Calculated properties

crystal & system & functional & remark & result \\
\hline
CoSi2(111) without adsorbates, its outer trilayer consisting of one Co plane between two Si planes & Cl atom (bonded to Al, and to Si of the surface; one of 2 alike) of intact adsorbed AlMeCl2, coverage = 0.91/nm2 & r²SCAN+rVV10 & at best metastable, as a reacted form is lower & bonded Cl–Al distance 2.33 Å; Cl–Si bond length to the surface 2.31 Å; perpendicular height above the outermost heavy atom of the adsorbate-free substrate 2.3 Å \\
clean (111) surface of aluminum & Cl atom (bonded to Al of the surface) of the adsorbed product of the step WCl5 → WCl4* + Cl*, coverage = 0.91/nm2 & r²SCAN+rVV10 & the product may have lower forms & Cl–Al bond length to the surface 2.18 Å; perpendicular height above the outermost heavy atom of the adsorbate-free substrate 2.5 Å \\